Simulation summary

compound, space group, functional, calculated E_gap [eV]
In2AlAs3, I-4m2, HSE06@PBE, 0.97